ωB97M-V//ωB97X-D3(BJ) gives the gas-phase reaction e + HfCl₂I → HfCl₂ + I⁺ + 2e (remark: not checked against measurements; includes a large, rough spin-orbit shift) an Eth (thermochemical, 0 K) of 13.75 eV.

ωB97M-V//ωB97X-D3(BJ) predicts that the electron-attachment-induced cleavage of vapor-phase Nb(O)H₃ into neutral Nb(O)H₂ and the atomic hydrogen anion (remark: not checked against measurements) has an Eth (thermochemical, 0 K) of 2.13 eV.

B2GP-PLYP-D3(BJ)//ωB97X-D3(BJ) predicts that the gas-phase dissociative electron attachment e⁻ + Ti(vinyl)Cl3 → TiCl3⁻ + C2H3 (remark: not checked against measurements) has an Eth (thermochemical, 0 K) of 0.73 eV.

PBE0-D3(BJ)//ωB97X-D3(BJ) predicts that ion-pair production in the gas phase (e + HfF₂ → HfF⁺ + F⁻ + e) (remark: not checked against measurements; the spin-orbit correction may lower a closed shell slightly too much) has an Eth (thermochemical, 0 K) of 10.48 eV.

ωB97M-V//ωB97X-D3(BJ) gives the electron-attachment-induced cleavage of vapor-phase SnFCl₃ into neutral SnFCl₂ and the atomic chlorine anion (remark: not checked against measurements) an Eth (thermochemical, 0 K) of -0.02 eV.

PBE0-D3(BJ)//ωB97X-D3(BJ) predicts that the gas-phase reaction e + CH₂SH → HSCH + H⁺ + 2e (parent molecule: sulfanylmethyl radical) (remark: not checked against measurements) has an Eth (thermochemical, 0 K) of 17.50 eV.

B2GP-PLYP-D3(BJ)//ωB97X-D3(BJ) predicts that the gas-phase dissociative electron attachment e⁻ + ZnMe(OAc) → Zn(OAc) + CH3⁻ (remark: not checked against measurements) has an Eth (thermochemical, 0 K) of 3.12 eV.

PBE0-D3(BJ)//ωB97X-D3(BJ) gives the gas-phase dissociative electron attachment e⁻ + Ge(OEt) → Ge⁻ + OEt (remark: not checked against measurements; a structure keeps a stray imaginary mode) an Eth (thermochemical, 0 K) of 2.22 eV.

ωB97M-V//ωB97X-D3(BJ) gives the gas-phase electron-impact dissociative ionization e + ScCl₃(CO) → ScCl₃⁺ + CO + 2e (remark: not checked against measurements) an Eth (thermochemical, 0 K) of 11.57 eV.

PBE0-D3(BJ)//ωB97X-D3(BJ) gives the gas-phase dissociative ionization e⁻ + BMe3(AsH3) → BMe3 + AsH3⁺ + 2 e⁻ (remark: not checked against measurements) an Eth (thermochemical, 0 K) of 9.76 eV.

B2GP-PLYP-D3(BJ)//ωB97X-D3(BJ) predicts that the gas-phase dissociative ionization e⁻ + SiMe3(OPh) → SiMe2(OPh) + CH3⁺ + 2 e⁻ (remark: not checked against measurements) has an Eth (thermochemical, 0 K) of 13.68 eV.

r2SCAN-D4//ωB97X-D3(BJ) predicts that the gas-phase dissociative ionization e⁻ + InH(NMe2) → In(NMe2)⁺ + H + 2 e⁻ (remark: not checked against measurements) has an Eth (thermochemical, 0 K) of 7.96 eV.

B2GP-PLYP-D3(BJ)//ωB97X-D3(BJ) gives the gas-phase electron-impact dissociative ionization e + BH(NH₂) → BH⁺ + NH₂ + 2e (remark: not checked against measurements) an Eth (thermochemical, 0 K) of 14.64 eV.

PBE0-D3(BJ)//ωB97X-D3(BJ) predicts that the gas-phase reaction e + AlH₂(NCO) → AlH(NCO) + H⁺ + 2e (remark: not checked against measurements) has an Eth (thermochemical, 0 K) of 17.02 eV.

ωB97M-V//ωB97X-D3(BJ) gives the gas-phase ion-pair formation e⁻ + GeH2(C2H4) → GeH2⁻ + C2H4⁺ + e⁻ (remark: not checked against measurements) an Eth (thermochemical, 0 K) of 9.89 eV.

B2GP-PLYP-D3(BJ)//ωB97X-D3(BJ) gives the gas-phase ion-pair formation e⁻ + ZrCp2Cl2 → ZrCpCl2⁺ + Cp⁻ + e⁻ (remark: not checked against measurements) an Eth (thermochemical, 0 K) of 9.00 eV.

PBE0-D3(BJ)//ωB97X-D3(BJ) predicts that the gas-phase dissociative ionization e⁻ + VF4 → VF3⁺ + F + 2 e⁻ (remark: not checked against measurements; a structure keeps a stray imaginary mode) has an Eth (thermochemical, 0 K) of 14.66 eV.

PBE0-D3(BJ)//ωB97X-D3(BJ) predicts that e + IrCl₄ → Cl + IrCl₃+ + 2e (dissociative ionization, gas phase) (remark: not checked against measurements; a ground state's spin is unsure) has an Eth (thermochemical, 0 K) of 11.73 eV.

B2GP-PLYP-D3(BJ)//ωB97X-D3(BJ) predicts that the gas-phase dissociative ionization e⁻ + HO2 → O2 + H⁺ + 2 e⁻ (parent molecule: hydroperoxyl radical) (remark: not checked against measurements) has an Eth (thermochemical, 0 K) of 15.44 eV.

CCSD(T)//ωB97X-D3(BJ) gives the gas-phase reaction e + BF(OH) → B(OH) + F⁺ + 2e (remark: not checked against measurements) an Eth (thermochemical, 0 K) of 22.30 eV.

PBE0-D3(BJ)//ωB97X-D3(BJ) gives the gas-phase electron-impact dissociative ionization e + MoO₂Cl(NH₂) → MoO₂Cl⁺ + NH₂ + 2e (remark: not checked against measurements) an Eth (thermochemical, 0 K) of 13.24 eV.

r2SCAN-D4//ωB97X-D3(BJ) gives the gas-phase electron-impact dissociative ionization e + CF₃SO₃H → SO₂(OH)⁺ + CF₃ + 2e (parent molecule: trifluoromethanesulfonic acid) (remark: not checked against measurements) an Eth (thermochemical, 0 K) of 12.21 eV.

B2GP-PLYP-D3(BJ)//ωB97X-D3(BJ) gives the gas-phase dissociative electron attachment e⁻ + Al(O2CH) → Al + O2CH⁻ (remark: not checked against measurements) an Eth (thermochemical, 0 K) of 1.88 eV.

r2SCAN-D4//ωB97X-D3(BJ) predicts that the gas-phase dissociative ionization e⁻ + GeMe2I2 → GeMe2I⁺ + I + 2 e⁻ (remark: not checked against measurements) has an Eth (thermochemical, 0 K) of 9.68 eV.

ωB97M-V//ωB97X-D3(BJ) predicts that the gas-phase dissociative ionization e⁻ + SiH3CH2SiH2Me → SiH2Me⁺ + CH2SiH3 + 2 e⁻ (parent molecule: 1,3-disilabutane) (remark: not checked against measurements) has an Eth (thermochemical, 0 K) of 11.06 eV.

r2SCAN-D4//ωB97X-D3(BJ) predicts that the gas-phase dissociative electron attachment e⁻ + SiCl3(dmae) → SiCl3 + dmae⁻ (dmae: 2-dimethylaminoethoxo) (remark: not checked against measurements) has an Eth (thermochemical, 0 K) of 3.01 eV.

PBE0-D3(BJ)//ωB97X-D3(BJ) gives the gas-phase ion-pair formation e⁻ + Ru(EtCp)Me(CO) → RuMe(CO)⁺ + EtCp⁻ + e⁻ (remark: not checked against measurements) an Eth (thermochemical, 0 K) of 9.54 eV.

r2SCAN-D4//ωB97X-D3(BJ) gives e + CoCl₂(OH) → Cl + CoCl(OH)+ + 2e (dissociative ionization, gas phase) (remark: not checked against measurements) an Eth (thermochemical, 0 K) of 12.13 eV.

B2GP-PLYP-D3(BJ)//ωB97X-D3(BJ) predicts that the electron-attachment-induced cleavage of vapor-phase GeH₂Br₂ into neutral GeH₂Br and the atomic bromine anion (remark: not checked against measurements) has an Eth (thermochemical, 0 K) of 0.20 eV.

B2GP-PLYP-D3(BJ)//ωB97X-D3(BJ) predicts that the gas-phase dissociative electron attachment e⁻ + AlCl2(NEtMe) → AlCl(NEtMe)⁻ + Cl (remark: not checked against measurements) has an Eth (thermochemical, 0 K) of 3.39 eV.

CCSD(T)//ωB97X-D3(BJ) gives ion-pair production in the gas phase (e + IrO₂(OH) → IrO(OH)⁺ + O⁻ + e) (remark: not checked against measurements; some of this molecule's thresholds have a large triples correction) an Eth (thermochemical, 0 K) of 12.88 eV.

B2GP-PLYP-D3(BJ)//ωB97X-D3(BJ) gives ion-pair production in the gas phase (e + MoFCl₄ → MoFCl₃⁺ + Cl⁻ + e) (remark: not checked against measurements) an Eth (thermochemical, 0 K) of 7.50 eV.